Calculations on a Ga atom (with a share of the trapped electrons; neighbours O at 1.84, 1.88 and 1.89 Å; nearest metal In at 2.63 Å; 2.2 Å from the defect) at an O vacancy holding one H (charge -1; as H on metal; the missing O was bonded to 1 In and 3 Ga; nearest metals Ga at 2.0 Å, Ga at 2.2 Å, Ga at 2.5 Å, In at 2.5 Å and In at 2.9 Å) in InGaZnO4 (amorphous) with HSE06 on r2SCAN geometries (remark: such values missed their lab check; a learned potential made the glass; metals trap two of the electrons, and in HSE06 such forms are almost never as stable as charge +1) yield a C_Q(⁷¹Ga) of -14.5 MHz and a quadrupolar asymmetry parameter η_Q of 0.35.